Computed values

* Ag2In2STe2Se in C2: r2SCAN meta-GGA energy of formation -0.45 eV/atom
* SrRuZnP in P4/nmm: HSE06 hybrid DFT (remark: doubtful: it includes the strain energy of another functional's geometry) energy of formation -0.70 eV/atom
* MgH4O2I2 in C2/m, Te_I, 1 of 6 replaced: GW (G0W0 from r2SCAN) calculated widest gap near the Fermi level 2.489 eV, calculated gap between filled and empty levels 2.284 eV
* GaAl6P2As5 in R3m, neutral V_As (site 1 of 5), 42-site supercell, all Δμ = 0 relative to the elemental phases: r2SCAN meta-GGA defect formation energy 3.91 eV
* Ba2MgSeO6 in Fm-3m, neutral H_i, supercell of 40 atoms: r2SCAN meta-GGA net spin moment of the cell 1 μB, largest spin moment on one atom 0.167 μB
* PdTl2Cl6 in Fm-3m: HSE06 hybrid DFT volume 27.5 Å³/atom
* (100) CoPt4Ni4 surface in I4/mmm, 7.9 Å thick film: HISS calculated band gap 0.00 eV
* NbS2Br2 in C2/m, atomically thin sheet, 3L: rVV10 ionization energy 5.64 eV
* CdIn2SiAs4 in I-42m: DFT (PBEsol) (remark: doubtful: the gap is so narrow that the bands may be crossed or inverted) calculated band gap 0.14 eV
* (11-20) WMoSi2C4 surface in P3m1, 4.6 Å thick film: DFT (PBEsol) calculated smallest direct gap 0.282 eV
* Ca2PtAu in P4/mmm, (110) surface, 5.0 Å film: r2SCAN meta-GGA surface energy 0.73 J/m2
* Pd5Au4Ag2 in P-1, (010) surface, 9.6 Å film: HSE06 hybrid DFT work function 5.03 eV
* Ti2Co3Al in Cmmm, (100) surface, 8.2 Å film: r2SCAN meta-GGA (remark: doubtful) density of states within about 0.2 eV of the Fermi level 0.481 states/eV per atom, spin polarisation near the Fermi level -1.88 %, largest spin moment on one atom 1.296 μB
* Co2WSiGe in Cmcm: DFT (PBEsol) volume 12.6 Å³/atom
* (010) Ag2TeS3 surface in Cc, 17.0 Å thick film: HISS+SOC calculated band gap 2.73 eV
* Mn2Co in I41/amd, (001) surface, 10.4 Å film: MACE-MPA-0 (machine-learned potential) (remark: not the ground state) surface energy 2.35 J/m2